DFT results

## europium [P6₃/mmc]
HSE06 hybrid DFT results
net magnetic moment μ: 7.46 μB/atom

## USiS [P4/nmm], +1.6% equibiaxial strain in (001)
LDA (VWN) results
net magnetic moment μ: 0.53 μB/atom

## ZrRuCoGe [F-43m]
r2SCAN meta-GGA results
net magnetic moment μ: 0.25 μB/atom

## PrSeCl [P4/nmm]
HSE06 hybrid DFT results
net magnetic moment μ: 0.67 μB/atom

## K2CoTe2 [Ibam], spins alternating (010) planes
DFT (PBEsol) results
net magnetic moment μ: 0.00 μB/atom

## MnFeIn [Pnma]
HSE06 hybrid DFT results
remark: doubtful: it relaxed to a cell whose proportions differ from the given one's by over 8%
net magnetic moment μ: 2.43 μB/atom

## CoAg₂Cu₂ [I4/mmm], +2% (001) biaxial strain, out-of-plane dimension fixed
r2SCAN meta-GGA results
net magnetic moment μ: 0.36 μB/atom

## cesium hexafluororhenate(IV) [P-3m1], +0.75% equibiaxial strain in (0001)
HSE06 hybrid DFT results
net magnetic moment μ: 0.33 μB/atom

## Hf₃Co₄Ga [P4/mmm]
DFT (PBEsol) results
net magnetic moment μ: 0.18 μB/atom

## PrAg₂Ga₂ [I4/mmm]
DFT (PBEsol) results
net magnetic moment μ: 0.47 μB/atom

## Mn₂AlSi [I4/mmm], ferromagnetic (100) sheets with alternating magnetization
r2SCAN meta-GGA results
net magnetic moment μ: 0.00 μB/atom

## Fe₇Au₉ [I4/mmm]
DFT (PBEsol) results
remark: not the ground state
net magnetic moment μ: 0.16 μB/atom

## ZnNiO₂ [Pmmm]
CAM-B3LYP results
net magnetic moment μ: 0.00 μB/atom

## UNi₅Si₃ [P4/mmm]
WC results
net magnetic moment μ: 0.00 μB/atom

## PdFeO₂ [R-3m]
AM05 results
remark: doubtful: the result may owe much to the strain of another method's geometry
net magnetic moment μ: 0.31 μB/atom

## Fe3Pd3Mn2 [Pmmm], +1.6% biaxial strain in the (001) plane, other dimensions held
r2SCAN meta-GGA results
remark: not the ground state
net magnetic moment μ: 2.30 μB/atom

## Cu2GaMnSe4 [I-42m]
DFT (PBEsol) results
net magnetic moment μ: 0.50 μB/atom

## Fe₇Ni₂ [P-3m1], +1.2% equibiaxial strain in (0001)
rVV10 results
net magnetic moment μ: 2.16 μB/atom

## Fe [Fm-3m], spins up-up-down-down
r2SCAN meta-GGA results
net magnetic moment μ: 0.00 μB/atom
expt.: Fe (Im-3m): saturation moment per atom = 2.21 μB (total moment, spin plus orbital)

## InGaCrAlO₆ [R3], 120° spin spiral
HSE06 hybrid DFT results
net magnetic moment μ: 0.00 μB/atom

## MoIr₃Co₂ [P-6m2], in the MoCu₃Co₂ lattice
DFT-LDA results
net magnetic moment μ: 0.48 μB/atom

## Tl₂MnSiS₄ [I-42m], in the Tl₂MnSiSe₄ lattice
DFT (PBEsol) results
net magnetic moment μ: 0.00 μB/atom

## BaCo₂H₆ [P6/mmm]
HSE12 results
net magnetic moment μ: 0.32 μB/atom

## LaIrSbO₆ [P312]
SCAN results
net magnetic moment μ: 0.11 μB/atom

## MnAl2TiO6 [R3], -1% biaxial strain in the (0001) plane
HSE06 hybrid DFT results
remark: not the ground state
net magnetic moment μ: 0.50 μB/atom

## nickel indium sulfide [I-4]
v2-sregTM results
net magnetic moment μ: 0.29 μB/atom

## EuCd [Pnma]
DFT (PBEsol) results
net magnetic moment μ: 3.67 μB/atom

## RbCrSe₂ [R-3m], ↑↓↑↓ spin order
PBEsol+U results
net magnetic moment μ: 0.00 μB/atom

## MnFePtNi [Pmmm]
WC results
net magnetic moment μ: 0.00 μB/atom

## Cu6Fe2SnS8 [P-4m2], +3% biaxial strain in the (001) plane
r2SCAN meta-GGA results
remark: not the ground state
net magnetic moment μ: 0.43 μB/atom

## Mn2Co4AlGe [P4/mmm], +1.5% uniaxial strain along [001]
DFT (PBEsol) results
net magnetic moment μ: 1.13 μB/atom

## NaTi2Cl6 [P-31m]
TASK results
net magnetic moment μ: 0.33 μB/atom